Computed values

We ran r²SCAN on Ir$_2$PdSn$_4$ (R-3m, #166) and found that its closest Ir–Sn contact distance is 2.64 Å and its closest Ir–Pd contact distance is 2.77 Å. We ran r²SCAN+rVV10 on Cs$_5$SbO$_4$F$_2$ (Amm2, #38) and found that its electron effective mass along the b axis is 0.50 mₑ, its electron effective mass along [100] is 0.53 mₑ and its conduction-band effective mass along c is 0.55 mₑ.